DFT results

Within r2SCAN+rVV10, the (010) Au$_2$TiTe$_3$ surface (C2/m, no. 12) (Au$_2$TiTe$_3$-terminated, with Au$_2$TiTe$_3$ beneath) is found to have a specific surface energy of 0.46 J m⁻².
the (100) La$_5$Ru$_2$ surface (C2/c, no. 15) (La-terminated, with Ru beneath) was studied in r2SCAN, where its specific surface energy equals 0.70 J m⁻².
Within r2SCAN+rVV10, the (110) cubic antiperovskite Sr$_3$BiN surface (terminated by half a plane of Sr, with SrBiN beneath) (remark: The ionisation energy lies outside the usual range, so it may be wrong) is found to have a specific surface energy of 0.88 J m⁻².
the (201) BiTe$_2$ surface (C2/m, no. 12) (Te-terminated, with Te and 2 Te beneath) was studied in r2SCAN+rVV10, where its specific surface energy equals 0.43 J m⁻².
the (101) lithium ytterbium oxide surface (I4$_1$/amd, no. 141) (Li$_2$O$_2$-terminated, with Yb$_2$O beneath) was studied in r2SCAN, where its specific surface energy equals 0.93 J m⁻².
Within r2SCAN, the (100) MnP-type palladium monosilicide surface (Pnma, no. 62) (Si-terminated, with 2 Pd beneath) is found to have a specific surface energy of 1.65 J m⁻².
The (100) surface of Nb9WO25 (C2) (ending in O over Nb, O (out of NbO), half a plane of O, Nb (out of NbO), O, O and O) was studied in r2SCAN+U, where its specific surface energy equals 0.93 J m⁻².
The (110) surface of Ag3SbTe4 (C2/m) (ending in half a plane of Ag over 2 Te) was studied in r2SCAN+rVV10, where its specific surface energy equals 0.47 J m⁻².
the (101) BiCuW$_2$O$_8$ surface (P$\bar{1}$, no. 2) (O-terminated, with O and O beneath) was studied in r2SCAN, where its specific surface energy equals 0.43 J m⁻².
The (111) surface of Ni2MnAl (Fm-3m) (ending in half a plane of Mn over Ni) was studied in r2SCAN, where its specific surface energy equals 2.32 J m⁻².
Within r2SCAN, the (100) diruthenium phosphide surface (Pnma, no. 62) (terminated by half a plane of P, with Ru beneath) is found to have a specific surface energy of 2.16 J m⁻².
Within r2SCAN, the (102) Sc$_2$IrPt surface (P4/mmm, no. 123) (Sc$_2$IrPt-terminated, with Sc$_2$IrPt beneath) is found to have a specific surface energy of 1.48 J m⁻².